DFT results

| Formula | System | Functional | Remark | Effective correlation energy U_eff [eV] |
|---|---|---|---|---|
| peroxo species hosting self-trapped holes (charge state +2) in reduced-density a-InGaZnO₄ (5.53 g/cm³) | on atoms within a few Å of an O site at the VBM, initially bonded to Ga (1.84 Å), Zn (1.87 Å) and Zn (1.91 Å) | DD-PBE0 | a learned potential made the glass; not checked against measurements, and a related check on crystals missed; a single hole may be bound too weakly; one site in one model | -0.42 |